## orthorhombic La₅ScIn₆ (Immm)
DFT (r2SCAN) results
CIE L*: 82
CIELAB a*: -3
CIELAB b*: 3
C* value in CIELAB color space: 4